Computed values

[r2SCAN+rVV10] PtTeICl (#11): electric field gradient (EFG) V_zz at tellurium nuclei = -23.5 ×10²¹ V/m², (V_xx − V_yy)/V_zz at the Te site = 0.12, electric field gradient (EFG) V_zz at iodine nuclei = 21.0 ×10²¹ V/m², (V_xx − V_yy)/V_zz at the I site = 0.13, abs(C_Q) for I = 350 MHz, highest zero-field quadrupole resonance frequency of the I nuclei = 105 MHz
[DFT (r2SCAN)] Sc5Ti (Cmmm): electric field gradient (EFG) V_zz at titanium nuclei = 0.35 ×10²¹ V/m², (V_xx − V_yy)/V_zz at the Ti site = 0.87, abs(C_Q) for Ti = 2.10 MHz, highest zero-field quadrupole resonance frequency of the Ti nuclei = 0.414 MHz
[r2SCAN+rVV10] EuAl2Cl8 (P2/c): electric field gradient (EFG) V_zz at europium nuclei = -2.34 ×10²¹ V/m², (V_xx − V_yy)/V_zz at the Eu site = 0.62, abs(C_Q) for Eu = 51.2 MHz, highest zero-field quadrupole resonance frequency of the Eu nuclei = 14.4 MHz, electric field gradient (EFG) V_zz at aluminum nuclei = -0.57 ×10²¹ V/m², (V_xx − V_yy)/V_zz at the Al site = 0.41
[DFT (r2SCAN)] Na3Al(BO3)2 (#164): electric field gradient (EFG) V_zz at aluminum nuclei = 0.12 ×10²¹ V/m², (V_xx − V_yy)/V_zz at the Al site = 0.00, abs(C_Q) for Al = 0.426 MHz, highest zero-field quadrupole resonance frequency of the Al nuclei = 0.128 MHz, electric field gradient (EFG) V_zz at boron nuclei = 2.77 ×10²¹ V/m², (V_xx − V_yy)/V_zz at the B site = 0.00